Calculated properties

## Cl1 I1 Zn1 (Cmc21)
r2SCAN results
E_form: -1.05 eV per atom

## Ag2 Li1 (I4/mmm)
r2SCAN results
E_form: -0.11 eV per atom